Computed values

Task: estimate the HSE06 result for α-Na$_{2}$Si$_{2}$O$_{5}$.
Answer: calculated electronic band gap 6.3 eV